ZnSiPBi in Cc by DFT (LDA) => orientationally averaged effective hole mass (harmonic average) 0.108 m₀
Mn2Li2NiO6 in R3 by DFT (PBEsol) (remark: doubtful) => orientationally averaged effective hole mass (harmonic average) 5.760 m₀
HfCa2GeO6 in I4/m by TASK (remark: doubtful) => orientationally averaged effective hole mass (harmonic average) 1.972 m₀
Na3BrI2 in Imm2 by DFT (PBEsol) (remark: doubtful) => orientationally averaged effective hole mass (harmonic average) 1.942 m₀
AuCsTeSe2 in C2/c by DFT (PBEsol) => orientationally averaged effective hole mass (harmonic average) 0.416 m₀, Hill shear modulus 7.94 GPa, Hill Young's modulus EH 20.66 GPa, polycrystalline Poisson's ratio ν (Hill average) 0.301, longitudinal wave velocity of the polycrystalline aggregate 2.087 km/s
C18H12N4 in P-1 by r2SCAN+D3(BJ) (remark: doubtful) => orientationally averaged effective hole mass (harmonic average) 0.788 m₀
La2OSeF2 in R-3m by DFT (r2SCAN) => orientationally averaged effective hole mass (harmonic average) 1.225 m₀
NiSr3N2O in P4/mmm, +1.5% (001) biaxial strain by DFT (r2SCAN) => orientationally averaged effective hole mass (harmonic average) 0.976 m₀, largest local magnetic moment (spin contribution) 1.070 μB, strain energy 3.778 meV atom⁻¹, mean in-plane stress (negative in compression) 2.333 GPa
Na3InCl6 in R3 by HLE17 (remark: doubtful) => orientationally averaged effective hole mass (harmonic average) 6.732 m₀
C4H10Se in P21, at p = 2 GPa by DFT (LDA) => orientationally averaged effective hole mass (harmonic average) 3.806 m₀
AlLuH6 in R-3m, at p = 6 GPa by DFT (PBEsol) (remark: doubtful) => orientationally averaged effective hole mass (harmonic average) 0.353 m₀
MgCd3S2Te2 in R3m by MS0 => orientationally averaged effective hole mass (harmonic average) 0.295 m₀